First-principles data

Task: estimate the r2SCAN+U shifted to the HSE06 gap result for calcium cobalt oxide (Ca4CoO6) (R-3c, No. 167).
Answer: direct optical absorption onset E_onset at 1 μm⁻¹ 3.17 eV, calculated onset energy in excess of the band gap Eg 0.15 eV, direct optical absorption onset E_onset at 10 μm⁻¹ 3.35 eV, direct-transition absorption coefficient α(589 nm) 0.00 per μm and limiting efficiency of a 0.5-micrometre-thick solar cell based on the direct absorption spectrum 3.0 %